* Zr3Ti3NiSb2 in P-62m: DFT (r2SCAN) density of states at the Fermi energy 0.56 per eV per atom
* CuScY in Pnma: DFT (r2SCAN) elastic stiffness C44 44.3 GPa, elastic stiffness C55 1.3 GPa, elastic stiffness C66 42.7 GPa
* CsLiBeCl4 in P21/m: r²SCAN+rVV10 magnitude of the Li quadrupole coupling constant 0.017 MHz, highest nuclear quadrupole resonance frequency of lithium 0.010 MHz, Vzz at the Be nucleus -0.13 ×10²¹ V/m², asymmetry parameter of the electric field gradient at Be 0.94, magnitude of the Be quadrupole coupling constant 0.166 MHz, highest nuclear quadrupole resonance frequency of beryllium 0.095 MHz
* Cs2PaB2O6 in R-3m: DFT (r2SCAN) total magnetic moment per atom 0.00 Bohr magnetons per atom